Computed values

crystal & space group & case & theory & remark & result \\
\hline
tetragonal Ga2S2Te & I4_1md & neutral gallium-site vacancy, supercell size: 30 atoms, reference: pure elements & PBE+D3(BJ) & doubtful: it includes the strain energy of another functional's geometry & formation energy 2.9 eV \\
tetragonal Mg2SnZrO6 & I4/m & - & GGA-PBEsol & - & atomic volume 12 Å3/atom \\
B1 hafnium(III) nitride & - & substitutional sulfur impurity at the nitrogen site, 1/16 substitution & GGA-PBEsol & - & unit-cell edge length a 4.542 Å; average distance from the dopant site to its 6 nearest neighbors 2.431 Å; relative variation of the volume per atom 3.003 % \\
Ge2STe & Cm & (010) surface, 8.0 Å film & HSE & - & EA 3.9 eV \\
orthorhombic caustic soda (NaOH) & Pbcm & neutral hydrogen interstitial, supercell size: 24 atoms, reference: pure elements & PBEsol+D3(BJ) & doubtful: it includes the strain energy of another functional's geometry & formation energy 2.1 eV \\
orthorhombic tantalum(V) oxide (Ta2O5) & Cmmm & (0 1 0) face, thickness t = 13.0 Å & RPBE & doubtful: it includes the strain energy of another functional's geometry & surface formation energy 0.3 J/m^2 \\
orthorhombic Pb2TiSnO6 & Amm2 & - & GGA-PBE & - & unit-cell edge length a 3.999 Å; length of lattice vector b 7.997 Å; unit cell dimension c 8.693 Å; D_calc 8.088 g cm⁻³; nearest-neighbor distance averaged over all atoms 2.051 Å; closest atom–atom distance 1.771 Å \\
monoclinic WMo3S4Se4 & Pm & neutral selenium-site vacancy (site 4 of 4), periodic cell with 24 atoms & HSE06@PBE & - & computed max. energy gap near E_F 0.853 eV; computed gap between the highest occupied and lowest unoccupied levels 0.853 eV \\
orthorhombic Ta5NbC3N3 & Amm2 & (0 1 0) face, thickness t = 9.1 Å & r²SCAN & - & vacuum work function 4.4 eV \\
cubic boron nitride & - & (1 1 0) face, thickness t = 7.7 Å & GGA-PBEsol & doubtful: it includes the strain energy of another functional's geometry & surface formation energy 3.1 J/m^2 \\
SnGe7SSe7 & Pm & neutral Se vacancy (site 4 of 7), 32-atom cell, from the pure elements & r2SCAN+rVV10 & - & formation energy 1.6 eV \\
trigonal LiAg2 & P-3m1 & (0001) face, thickness t = 20.6 Å & GGA-PBE & - & DOS within ~0.2 eV of E_F 0.286 states/eV per atom \\